Calculated properties

a-InGaZnO4 (low density, 4.75 g/cc), O atom (bonded to 2 In and 1 Zn at 1.87 to 2.24 Å), defect-free, melt-quenched sample 8; r2SCAN (remark: such values missed their lab check; a learned potential made the glass); oxygen-17 quadrupolar coupling C_Q 4.48 MHz; η (EFG) 0.42